First-principles data

Formula & Symmetry & System & Method & Remark & Result \\
\hline
dangling bond on an N atom bonded to three Ga, near the Al$_2$SiO$_5$–GaN(0001) interface & - & 1.2 Å into the GaN from its (000$\bar{1}$) nitrogen-face interface with Al$_2$SiO$_5$ (interface 2) & HSE06 & one site in one model; this method failed its lab check on Si and SiC; includes rebonding & vertical charge transition level above the GaN VBM (charge +1 → 0) 1.98 eV; E$_{rel}$ (q: +1 → 0, after the vertical transition) 1.17 eV; configuration coordinate displacement ΔQ for the +1/0 transition 7.5 amu^½ Å \\
B33 AlZr & - & r²SCAN meta-GGA geometry, axes labelled b, c, a from longest to shortest & HSE06 + Boltzmann transport with a constant mean free path & the same calculation in r2SCAN missed its lab check; so anisotropic that a polycrystal's value can lie far from the mean & Hall carrier concentration n$_H$ at 295 K (from the magnitude of the mean R$_H$) 1.26 ×10²² cm⁻³; Hall mobility per nm of mean free path at 295 K 3.74 cm2/V·s \\
non-crystalline In-Ga oxide of metal composition In:Ga = 2:1 & - & In atom (bonded to 5 O; 3.98 Å from the defect) at an O vacancy holding two H (charge 0; as two H on metals; the missing O was bonded to 4 In; nearest metals In at 2.1 Å, In at 2.2 Å, In at 2.6 Å, In at 2.6 Å and In at 3.5 Å) & LAK on r²SCAN geometries & such values missed their lab check, which had only other elements; a learned potential made the glass & ¹¹⁵In NMR quadrupolar coupling parameter C_Q 273 MHz \\
W(110) (clean surface) & - & reaction [C5H7O2]* + Mo(NtBu)2(NMe2)2 → NMe2* + [C5H7O2]Mo(NtBu)2(NMe2)* (Mo(NtBu)2(NMe2)2 = bis(tert-butylimido)bis(dimethylamido)molybdenum) at a full inhibitor layer of acetylacetone (enol) (bound by Hacac → C5H7O2* + ½ H2; 2.7 per nm²), less one molecule per cell,, 1.48 nm² surface unit cell & rev-vdW-DF2//r²SCAN+rVV10 & not checked against measurements & reaction energy from the separated reactants to the adsorbed products -0.44 eV \\
Si(100)-(2×1), with one H on each dimer atom & - & Ga atom (in C2H6Ga; bonded to 2 C, and to Si of the surface) of the adsorbed product of the step Si-H* + GaMe3 → Si-GaMe2* + CH4, coverage 0.85 per nm² & HSE06 ΔSCF on r²SCAN+rVV10 geometries & not checked against measurements; the product may have lower forms & ΔBE(Ga 2p3/2) relative to Ga bonded to 3 C in GaMe3(g) -1.31 eV \\
Si$_{0.5}$Ge$_{0.5}$(100)-(2×1):H surface (initially one H per dimer atom) with HCl added at a coverage of 0.8 nm⁻² & - & recoil ejection of SiH2 from the surface, SiH$_2$ with 2 Si-Si bonds to the surface given a translational kick straight out along the normal, its Si starting 1.84 Å under the highest atom, in a 1.22 nm² cell at 0 K & r2SCAN & not checked against measurements & unrelaxed removal energy of neutral SiH$_2$ (all atoms fixed) 5.13 eV \\
α-quartz SiO2 & P3221 & C on Si's site next to Mg on Si's site, charge -2, C1 symmetry, local vibrational mode: the 2nd highest of 4, mostly of atoms other than the defect's C, in a phonon gap & r2SCAN & - & mode kinetic energy fraction on O at 1.46 Å from the defect's C 0.33; largest single-atom fractional contribution to the kinetic energy of the mode among 3 nearby silicon atoms 0.18; mode kinetic energy fraction on O at 1.45 Å from the defect's C 0.15; mode kinetic energy fraction on the defect C 0.09; mode kinetic energy fraction on O at 1.44 Å from the defect's C 0.08; mode kinetic energy fraction on the 2nd-largest contributor of 3 nearby Si atoms 0.05 \\
tetragonal niobium arsenide & I4$_1$md, #109 & isolated [100] wire in vacuum, 0.62 nm in diameter,, 6-atom Nb$_3$As$_3$ repeat unit, axial transport at 300 K & PBEsol + non-self-consistent spin-orbit coupling on rescaled r²SCAN geometries & not checked against measurements & ballistic conductance G$_b$ with E$_F$ shifted by -0.2 eV 4.96 G₀; ballistic conductance G$_b$ with E$_F$ shifted by -0.1 eV 4.65 G₀; ballistic conductance G$_b$ with E$_F$ shifted by +0.1 eV 4.96 G₀; ballistic conductance G$_b$ with E$_F$ shifted by +0.2 eV 4.52 G₀ \\
the product complex of the gas-phase silylation TiCpCl3 + SiH4 → Ti(SiH3)Cl3 + CpH & - & singlet & ωB97X-D3(BJ) & - & H-C internuclear distance for the bond formed in going from reactants to products 1.10 Å; Mayer bond index of the H-C bond that the reaction creates 0.91 \\
amorphous InGaZnO$_4$ with a low mass density of 5.53 g cm⁻³ & - & Zn atom (bonded to 5 O; to 4 O without the defect; 3.56 Å from the defect) at an O vacancy holding two H (charge 0; as two H on metals; the missing O was bonded to 4 In; nearest metals In at 2.1 Å, In at 2.3 Å, In at 2.3 Å, In at 2.5 Å and Zn at 3.5 Å) & r2SCAN & not checked against measurements; a learned potential made the glass; the structure isn't a minimum in HSE06; with the core hole its sign may differ & initial-state Zn 1s core-level binding energy shift relative to the Zn average in the defect-free film 0.09 eV; initial-state ΔBE(Zn 1s) vs. the same atom without the defect -0.31 eV \\
indium(III) phosphide & F$\bar{4}$3m, #216 & ordered alloy formed by replacing 1 out of every 8 P atoms with C, charge-neutral In$_8$P$_7$C cell with F$\bar{4}$3m symmetry, under [111] uniaxial tensile stress, remaining stresses zero & r2SCAN & - & lateral strain normal to both the tensile axis and [1$\bar{1}$0] at 1% elongation -0.3 %; lateral strain normal to both the tensile axis and [1$\bar{1}$0] at 2.5% elongation -0.6 %; lateral strain normal to both the tensile axis and [1$\bar{1}$0] at 5% elongation -1.2 %; lateral strain normal to both the tensile axis and [1$\bar{1}$0] at 7.5% elongation -1.8 %; lateral strain normal to both the tensile axis and [1$\bar{1}$0] at 10% elongation -2.1 %; lateral strain normal to both the tensile axis and [1$\bar{1}$0] at 12.5% elongation -2.4 % \\
thermal ALD of NiAl on Al/Ni-terminated NiAl(110) from Ni(iPr-dad)2, then AlH(CH3)2 & - & doses: 10 Pa for 2 s then 100 Pa for 10 s, with 5 s purges, iPr-dad: 1,4-diisopropyl-1,4-diazabutadiene & a mean-field microkinetic model on optB88-vdW//rev-vdW-DF2 (worse than guessing on published processes) & this model missed its lab check; the model has no sink for the precursor's carbon, so any that stays limits growth; saturation is unsure, as dense layers rebuild the surface; no growth of NiAl, with solid C favoured; that may be false, as this functional puts deposition too far uphill & net Al deposition per ALD cycle at 100 °C 0.00 atoms/nm²; net Ni deposition per ALD cycle at 100 °C 0.00 atoms/nm² \\
amorphous Al2O3 with 7.2 F per nm² & - & surface O atom (bonded to 2 Al, and to Si of the adsorbate; 2.1 Å below the adsorbate-free surface's top heavy atom) beside reacted SiF4 (split into F3Si (on Al, F and O) and F (on Al)), coverage 0.90 per nm² & r²SCAN on r²SCAN+rVV10 geometries & one small patch, and a learned potential made the glass; the surface is metastable, as it has a lower form; other products may be lower & Bader charge on O in the ground state -1.64 e; Bader charge of O with the core hole (hole charge included) -0.93 e \\
3C-SiC & F-43m & W on Si's site, charge +2 & PBEsol & from a small supercell, whose images affect the defect strongly & W–C interatomic distance (4 closest C neighbours) 1.96 Å; harmonic tungsten–carbon stretch constant for the 4 closest carbon atoms 19.6 eV/Å² \\
bare Ru(0001) vs. a-SiO$_2$ (4.1 OH/nm²) & - & initial uptake of tricarbonyl(trimethylenemethane)ruthenium after the inhibitor 1-hexyne (100 Pa; a layer with a one-molecule gap in each cell wherever it stays), precursor pressure at the surface 10 Pa & transition-state theory on rev-vdW-DF2//r²SCAN+rVV10 (no better than guessing on published processes) & this method missed its lab check on sticking probabilities; first steps on ideal surfaces, not a film's selectivity; one patch of a glass that a learned potential made; the reference surface relaxed to a lower form; the slab has a lower form; this approach missed its lab check on selectivity; uptake on Ru(0001) is rough & log10 of the relative uptake rate on Ru(0001) versus SiO$_2$ at 150 °C -25.8 \\
aqueous cleavage of the Ti-N bond of Ti(OH)3-NHTi(OH)3 (a cluster model of the oxidised surface of a nitride of Ti) by oxalic acid & - & plus 3 explicit H2O, etchant conc. 1 M, route beginning with attachment of the incoming group to the metal & ωB97M-V/SMD//B3LYP-D4 & this method missed its lab check; no saddle was found, so a constrained structure stands in for it; includes the metal's uptake of water; the metal may hold too few waters; forms with a further bridge, which can be much lower, were left out & ΔE(TS3, Ti–N cleavage) relative to isolated reactants -73.0 kJ/mol \\